Computed values

## tetragonal Hf0.5Zr0.5O2 in P42/nmc with non-compensating O vacancies at 1.56% of the O sites, clamped to the polar phase's (111) plane at +2% biaxial strain, in its own lowest orientation, one quasi-random Hf16Zr16O63 cell
r2SCAN meta-GGA results
remark: the same calculation in r2SCAN+rVV10 missed its lab check; the tetragonal cell is distorted, and is tetragonal only on average
total energy difference with respect to the Pca2_1 ferroelectric film: 28.2 meV per formula unit